DFT results

a-In–Ga–Zn–O with cation ratio In:Ga:Zn = 2:1:2, O atom (bonded to 2 In, 1 Ga and 1 Zn; 3.99 Å from the defect) at interstitial H (charge -1; as H on metal; nearest metals In at 1.8 Å, Zn at 1.8 Å, In at 3.0 Å, Zn at 3.1 Å and Zn at 3.2 Å) | LAK on r²SCAN geometries (remark: such values missed their lab check; a learned potential made the glass; usually not the lowest form at this charge) | quadrupole coupling C_Q of ¹⁷O: -2.09 MHz
mono-F-terminated Si(111), one F per top-layer Si, etch step (*Si)2SiF2 + F2(g) → (*Si)SiF3 + *SiF (F2 breaking the Si-Si back bond; once the site has reacted with 1 F2), cell area 1.15 nm² | r²SCAN+rVV10 (remark: not checked against measurements; an adsorbed atom ends beneath the surface; an adsorbed atom starts beneath the surface) | reaction energy (from the separated reactants to the product, at the best site found): -7.60 eV
Si$_{27}$C$_{18}$O$_{45}$H$_{54}$ model of organosilicate glass (SiCOH) with a methyl-to-silicon ratio of 2:3, reaction Si-CH3 + H2 → Si-H + CH4 of one molecule with one Si-CH3 bond, one typical bond, r = 1.83 Å, θ(Si–C–X) = 109°/111°/112°, nearest neighbors of attacked Si: 3 O and 1 C, of leaving C: 3 H and 1 Si | r²SCAN on r²SCAN+rVV10 geometries (remark: barely checked against measurements; the glass is a bond-switching model; other bonds change too; probably about 0.2 eV too low, to judge by coupled cluster on molecules) | transition-state energy (relative to the free gas and the empty glass): 3.06 eV | activation barrier (from the molecule's lowest state beside the bond): 3.04 eV
InGaZnO$_{4}$ (indium gallium zinc oxide) in P2/m, nitrogen interstitial defect, Ga and Zn ordered in rows, charge +2, spin 1/2, about Cs symmetry, nucleus: In with 6 O at 2.11 to 2.23 Å, 4.46 Å from the atom with the most spin, mean of 2 alike | PBEsol on HSE06 geometries (remark: the isotropic part lacks core polarization) | isotropic ¹¹⁵In hyperfine coupling a: 8.63 MHz | axial ¹¹⁵In hyperfine coupling b (A∥ = a + 2b): 0.65 MHz
gaseous CCl2I2⁻, doublet, anion of: dichlorodiiodomethane | ωB97X-D3(BJ) | Hirshfeld charge on the C atom: -0.13 e | Hirshfeld charge on each Cl atom: -0.10 e | least positive Hirshfeld charge on one I atom: -0.54 e | most positive Hirshfeld charge on one I atom: -0.12 e | Hirshfeld spin population on the C atom: 0.39 | Hirshfeld spin population on each Cl atom: 0.06
Si2=N• dangling bond near the Si$_{3}$N$_{4}$/polar GaN interfaces, 3.3 Å into the amorphous Si3N4 from interface 1, the Ga face, (0001), of GaN against Si3N4, total charge +1, reaction: N-H + H on an anion → bare N + H2 | DFT-r2SCAN (remark: one path at one site in one model; not checked against measurements) | energy of the initial state relative to the neutral dangling bond alone, H2 in the gas and a hole at the valence edge of GaN: -3.70 eV
an O vacancy in amorphous Ga-Zn oxide (Ga:Zn = 1:2), Fermi level at the conduction band minimum, against ½O2 | DD-PBE0 (remark: a learned potential made the glass; not checked against measurements) | standard deviation over samples of the formation energy at the most stable site (charge +2): 0.33 eV | standard deviation over samples of the formation energy at the most stable site (charge 0): 0.11 eV
reaction Ge(GeH$_{3}$)F$_{2}$-GeH$_{3}$ + HF$_{2}$⁻ (Ge-Ge cleavage, aqueous, Ge cluster model), microsolvated by 3 extra waters, 1 mol/L etchant, associative route | ωB97M-V/SMD//B3LYP-D4 (remark: this method missed its lab check; the change with temperature is unreliable; the vibrations don't confirm a saddle; B3LYP-D4 and ωB97M-V disagree, so the saddle may be misplaced; ωB97M-V's barriers for Ge and SiGe are far above those from measured etch rates) | Gibbs energy barrier at 80 °C (largest rise from the reactants or any minimum reached first): 137.7 kJ/mol | log10 of the Eyring rate per bond in s⁻¹ (80 °C, 1 mol/L of etchant): -7.5
Ge-Si scission intermediate (SiGe model cluster: Ge(SiH$_{3}$)$_{2}$F-SiH$_{3}$, etchant: HF, solvent: water), 3 further explicit waters, etchant at 1 mol/L, associative path; at this point: adduct | ωB97M-V/SMD//B3LYP-D4 | Ge-Si Wiberg bond order (bond to the leaving group): 0.97 | intrinsic atomic orbital charge on the central Ge: 0.39 e | intrinsic atomic orbital charge on the leaving Si: 0.44 e
ionization of [MoO$_{2}$(C$_{3}$H$_{3}$O$_{4}$)(OH)(H$_{2}$O)] in water to its conjugate base [MoO$_{2}$(C$_{3}$H$_{2}$O$_{4}$)(OH)(H$_{2}$O)]⁻ and H⁺, ligand, in any protonation state: malonate | PBE0-D3(BJ)/SMD//B3LYP-D4 with no outer waters and a literature proton hydration energy (remark: the same calculation in ωB97M-V/SMD missed its lab check; the method's mean absolute error on like measurements is 4.1 log units) | pKa at 25 °C: -1.5
aqueous cleavage of the Si-O bond of Si(CH3)3-OSi(OH)3 (a cluster model of a silylated oxide or low-k film) by HCl, 3 extra explicit H2O, [preassociated etchant] = 1 M, direct route, no adduct | PBE0-D3(BJ)/SMD//B3LYP-D4 (remark: this method missed its lab check) | Gibbs energy barrier at 25 °C (largest rise from the reactants or any minimum reached first): 104.9 kJ/mol | log10 of the Eyring rate per bond in s⁻¹ (25 °C, 1 mol/L of preassociated etchant): -5.6
amorphous phase of Hf$_{2}$Si$_{2}$O$_{5}$N$_{2}$, reaction Si-O + HF → Si-F + H-O of one molecule with one Si-O bond, representative site, bond length 1.68 Å, first shell of attacked Si: 2 O + 2 N, first shell of leaving O: 1 Si + 2 Hf at 92° and 127° to the bond | PBE0-D3(BJ) on r²SCAN+rVV10 geometries (remark: a learned potential made the glass; the attacked bond doesn't fully break) | theoretical gap of the cell at Γ (in the product): 5.06 eV
surface step Ni(CH$_{2}$CHCH)(ads) → Ni(ads) + CH$_{2}$CHCH(ads) on NiAl(110) with mixed Al/Ni termination | rev-vdW-DF2 (remark: this method puts whole depositions too far uphill) | reaction energy (each species adsorbed separately): 0.49 eV
the sublimation 1/2 Ti2(OiPr)6Cl2(s) → TiC9ClH21O3(g), molecular crystal, space group P43212, 4 formula units per primitive cell | rev-vdW-DF2 (remark: this method missed its lab check on differences between like compounds; probably too high, as the crystal has no thermal expansion or disorder; a very soft mode may overstate the entropy and pressure) | sublimation entropy at 298 K and 1 bar: 277 J/(mol K)
a-SiO$_{2}$ (4.1 OH/nm²), etch step (*O)SiF3 + HCOOH(g) → *OH + SiF3(OCHO)(g) (HCOOH breaking the last Si-O back bond; once the site has reacted with 2 HF), surface Si with pre-reaction bonds to F of 1.56, 1.57 and 1.57 Å and to O of 1.60 Å, of which the 1.60 Å one breaks, lateral cell area 1.45 nm² | r²SCAN+rVV10 (remark: one patch of a glass that a learned potential made; one site of one small amorphous model; the surface is metastable, as it has a lower form) | highest occupied level of the slab (before the step, relative to vacuum): -8.19 eV | lowest unoccupied level of the slab (before the step, relative to vacuum): -1.76 eV | highest occupied level of the slab (after the step, with any gaseous product gone, relative to vacuum): -8.10 eV | lowest unoccupied level of the slab (after the step, with any gaseous product gone, relative to vacuum): -1.70 eV
HfO$_{2}$ (hafnium oxide) in Pca2$_{1}$, carbon-for-oxygen substitution paired with an oxygen vacancy, most favourable atomic arrangement for each defect charge | DD-r²SCAN (remark: its two charges lie on unlike sites or axes; not checked against measurements) | transition level above valence band (-2/-4): 6.10 eV | pressure coefficient of the transition level's height above the valence band (-2/-4): 16 meV/GPa | pressure coefficient of the transition level's depth below the conduction band (-2/-4): -5 meV/GPa
C40 NbSi2(0001) / 7 atomic planes of N-terminated rock-salt TiN(111) / C40 NbSi2(0001) junction, layers given from bottom to top, coincidence supercell of 3:7:3 surface cells, strain ≤ 3.3%, close-packed directions rotated by 17° then 17° from one crystal to the next | DFT-r2SCAN (remark: this method missed its lab check; an idealized interface) | work of adhesion (between the TiN and the upper NbSi2): 2.65 J/m²
bare C54-TiSi2(001), reaction Mo(NMe2)4 → Mo(NMe2)3* + NMe2* (Mo(NMe2)4 = tetrakis(dimethylamido)molybdenum), 1.57 nm² cell | r²SCAN+rVV10 (remark: other bonds change too; the slab has a lower form) | Bader charge of the reacting Ti atom at the transition state: 1.39 e | Bader charge of the reacting Si atom at the transition state: -0.45 e | Bader charge of the reacting Mo atom at the transition state: 1.26 e | Bader charge of the reacting N atom at the transition state: -1.23 e
NiCl$_{2}$(10$\bar{1}$4) surface, reaction Ni(CNCH3)* + CNCH3(g) → Ni(CNCH3)2* at a top Ni atom (originally bonded to 5 Cl), cell area 1.44 nm² | RPBE//r²SCAN+rVV10 (remark: not checked against measurements) | reaction energy of the ligand's uptake: 0.01 eV
AlCl4 on Al-terminated Al3Ta(110) | r²SCAN+rVV10//rev-vdW-DF2 (remark: the same calculation in rev-vdW-DF2 missed its lab check) | formation energy (against Al(s), HCl(g) and H2(g)): -7.04 eV
conversion of adsorbed CH$_{2}$C(O)O and adsorbed oxygen into adsorbed CHC(O)O and adsorbed OH on Ru(10$\bar{1}$1) | harmonic transition-state theory on RPBE//rev-vdW-DF2 | log10 of the forward rate constant in s⁻¹ (200 °C, per site at unit coverages): -0.7 | log10 of the forward rate constant in s⁻¹ (300 °C, per site at unit coverages): 1.8 | log10 of the forward rate constant in s⁻¹ (400 °C, per site at unit coverages): 3.6 | log10 of the backward rate constant in s⁻¹ (300 °C, per site at unit coverages): 5.4
antimony-doped Hf$_{0.5}$Zr$_{0.5}$O$_{2}$ in the polar Pca2_1 phase, Sb on 6.25% of cation sites with compensating V_O on 1.56% of O sites, σ = 0, single SQS configuration, Hf$_{15}$Zr$_{15}$Sb$_{2}$O$_{63}$ | r²SCAN+rVV10 (remark: not checked against measurements) | mean optical permittivity: 5.02
GaN (gallium nitride) in P6$_{3}$mc, selenium on a nitrogen site at an I2-type (0001) stacking fault, in the q = +1 charge state | HSE06 on r²SCAN geometries (remark: not checked against measurements) | segregation energy (on the site nearest the fault plane, negative if bound, from the side of the polar fault on which the guest's energy is lower): -0.025 eV | segregation energy (on the lowest site near the fault, negative if bound, from the side of the polar fault on which the guest's energy is lower): -0.038 eV
pristine InP (110) facet, surface P atom (bonded to 3 In, and to Hf of the adsorbate; 0.4 Å below the adsorbate-free surface's top heavy atom) beside intact adsorbed HfCl4, θ = 0.68 nm⁻² | PBEsol ΔSCF on r²SCAN+rVV10 geometries (remark: its lab check passed, but had no case like this) | core-level P 2p3/2 binding energy (from the vacuum level of the adsorbate-free surface, calibrated to one measured line): 133.77 eV | core-level P 2p3/2 binding-energy shift (relative to the substrate's own line): 0.27 eV
an isolated pair of neutral As and Sr atoms, lowest electronic state found, positive if the Sr end is positive | scalar-relativistic r²SCAN | dipole moment (2.2 Å apart): 8.12 D | dipole moment (2.4 Å apart): 6.90 D
single In atom on freestanding 1T-ZrS$_{2}$ monolayer with two S vacancies at nearest sites on opposite faces, where the atom settles on the sheet | r²SCAN+rVV10 (remark: this method missed its lab check) | distance from the sheet's mid-plane: 2.85 Å
amorphous Al2O3 with 7.2 OH per nm², reaction O-H* + MoCl5 → O-MoCl4* + HCl at a full inhibitor layer of phenol (bound by phenol + OH* → C6H5O* + H2O; 3.6 per nm²), less one molecule per cell,, 1.11 nm² cell, gas at 10 Pa | transition-state theory on HSE06-D3(BJ)//r²SCAN+rVV10 (remark: not checked against measurements; one patch of a glass that a learned potential made; the slab has a lower form; with estimated vibrations) | log10 of the rate constant of the reaction from the adsorbed state in s⁻¹ (400 °C): 4.7
clean Mo(110) vs. amorphous SiO$_{2}$ with 4.1 OH/nm², initial uptake of tricarbonyl(trimethylenemethane)ruthenium after the inhibitor pyridine (100 Pa; a layer with a one-molecule gap in each cell wherever it stays), precursor gas at 10 Pa | transition-state theory on r²SCAN+rVV10 (no better than guessing on published processes) (remark: this method missed its lab check on sticking probabilities; first steps on ideal surfaces, not a film's selectivity; one patch of a glass that a learned potential made; the limits are for a further step that takes 1 s or no time; the reference surface relaxed to a lower form; the slab has a lower form; this approach missed its lab check on selectivity; uptake on Mo(110) is rough) | lower limit of log10 of the uptake rate on Mo(110) over that on SiO2 (250 °C): -4.0 | lower limit of log10 of the uptake rate on Mo(110) over that on SiO2 (350 °C): -3.5 | upper limit of log10 of the uptake rate on Mo(110) over that on SiO2 (250 °C): -2.5 | upper limit of log10 of the uptake rate on Mo(110) over that on SiO2 (350 °C): -0.2
a shorted capacitor of polar (Pca21) Hf0.5Zr0.5O2 (001) between W(110) electrodes, 8 cation planes thick, ordered alloy, bcc W strained to fit the film, abrupt single-domain model, polarization counted from cubic fluorite, with Ta in place of all the outermost cations and 1/2 O added for each outermost cation at its top interface, polarized away from the top interface | RPBE on r²SCAN+rVV10 geometries (remark: not checked against measurements) | out-of-plane electric field in the film (negative if it opposes the polarization): 0.3 MV/cm
Cl_i in a-In$_{2}$O$_{3}$, charge -1, as a chloride ion, with Cl bonded to In at 2.67 Å, In at 2.84 Å, In at 2.87 Å, In at 2.88 Å | DFT-r2SCAN (remark: a learned potential made the glass) | highest harmonic wavenumber of the defect's atoms, with the host held: 265 cm-1 | Bader charge of that Cl: -0.71 e
the reaction MoI2* → MoI* + I* on Mo(110) precovered with 10.7 N per nm², 1.12 nm² cell | RPBE//rev-vdW-DF2 (remark: the layer rearranges into a lower form than its reference; the surface itself rearranges; the layer has a lower arrangement that the search missed; the barrier may be too high, as the path starts above the reactants' lowest state; the layer rearranges into a higher form than its reference, and a lower one may exist) | reverse activation barrier from the separately adsorbed products: 2.24 eV
beta-Si3N4 in P63/m, interstitial N, charge 0, C1 but nearly Cs symmetry, local vibrational mode: the 2nd highest of 2, an asymmetric Si-N-Si stretch, in a phonon gap | RPBE at r²SCAN's lattice (remark: its lab check passed, but had no case like this) | harmonic wavenumber: 814 cm-1